crystal & symmetry & case & method & work function [eV] \\
\hline
niobium chromium carbide (NbCr$_{2}$C$_{2}$) & P$\bar{3}$m1 & (01$\bar{1}$3) surface & r²SCAN & 4.01 \\
vanadium oxide (V$_{5}$O$_{12}$) & I$\bar{4}$ & (310) surface & r²SCAN & 6.30 \\
strontium platinum hydride (SrPtH$_{3}$) & Pm$\bar{3}$m & (211) surface & r²SCAN & 2.90 \\
intermetallic Mn$_{3}$Co$_{2}$ & R$\bar{3}$m & (20$\bar{2}$5) surface & r²SCAN & 3.80 \\
Sn$_{5}$OsRu$_{8}$ReTa$_{3}$Lu$_{2}$ & I$\bar{4}$m2 & (100) surface & r²SCAN & 4.31 \\
intermetallic MgCoNi & Imma & (011) surface & r²SCAN & 3.42 \\
tungsten silicide (W$_{4}$Si) & I4/m & (210) surface & r²SCAN & 4.65 \\
cobalt rhodium arsenide (CoRhAs) & Pnma & (100) surface & GGA-PBEsol & 4.64 \\
Nb12MoSn3 & Pmmm & (122) surface & r²SCAN & 4.00 \\
intermetallic RuCuZn$_{2}$ & Fm$\bar{3}$m & (111) surface & r²SCAN & 4.58 \\
SnHgGeAs$_{2}$ & Imma & (013) surface & r2SCAN+rVV10 & 4.47 \\
lanthanum copper oxide (LaCuO$_{3}$) & Pm$\bar{3}$m & (110) surface & r²SCAN & 5.87 \\
L21 AlTiFe$_{2}$ & - & (210) surface & r²SCAN & 3.98 \\
intermetallic Fe$_{2}$MnAl & I4/mmm & (110) surface & r²SCAN & 4.26 \\
PtHg & P6/mmm & (0001) surface & r²SCAN & 4.68 \\
Cs$_{4}$LiMgFe$_{2}$C$_{12}$N$_{12}$ & R$\bar{3}$m & (11$\bar{2}$0) surface & r²SCAN & 6.06 \\
intermetallic MoMn & Pm$\bar{3}$m & (221) surface & r²SCAN & 4.06 \\
cobalt nickel germanide (Co$_{8}$NiGe) & Cmmm & (111) surface & r²SCAN & 4.38 \\
C15 Ni$_{2}$Ce & - & (311) surface, treated as non-magnetic & r²SCAN & 3.02 \\
Ta$_{3}$BC$_{2}$ & I4$_{1}$/amd & (001) surface & r²SCAN & 3.14 \\
yttrium cobalt silicide (YCoSi) & P6$_{3}$/mmc & (10$\bar{1}$3) surface & r²SCAN & 3.60 \\
TaNb4Fe4As4 & I4/m & (001) surface & r²SCAN & 4.15 \\
Sr7Ni2Pd15 & P-3m1 & (0001) surface & r²SCAN & 2.48 \\
intermetallic Fe$_{3}$Ni$_{4}$ & I4/mmm & (105) surface & r²SCAN & 4.54 \\